Calculated properties

[r2SCAN] FeRuO4 [P21/c]: shear modulus G = 94 GPa, Young's modulus E = 242 GPa
[r2SCAN] BaIn2RuO6 [P-1]: D_calc = 6.98 g/cm³, formation energy ΔEcp relative to the most competing phases = 81 meV atom⁻¹, cohesive energy Ec = 4.89 eV atom⁻¹